DFT results

ordinary Si-Si bond close to the interface of SiO2 with Si0.5Ge0.5(001) coherently strained to Si, 1.6 Å into the Si0.5Ge0.5 from interface 1, total charge 0, reaction: Si-Si + NH3 → Si-NH2 + H-Si by HSE (remark: one path at one site in one model; the bonds that change differ from those named; an end point may not be fully relaxed; the start differs between HSE06 and r2SCAN; not checked against measurements) => IS energy referenced to the separated reactants, neutral site and gas-phase NH3 0.38 eV
regular Si–O bond near the SiO2/Si0.75Ge0.25(001) interface, with the Si0.75Ge0.25 strained to Si, 0.6 Å into the Si0.75Ge0.25 from interface 1, total charge 0, reaction: Si-O + NH3 → Si-NH2 + H-O by r2SCAN+rVV10 (remark: one path at one site in one model; the bonds that change differ from those named; not checked against measurements) => IS energy referenced to the separated reactants, neutral site and gas-phase NH3 0.03 eV, apparent activation energy relative to the separated neutral site and gas-phase NH3 1.88 eV, final-state energy, EFS, with the bare neutral site and NH3 in the gas phase as the energy zero 1.63 eV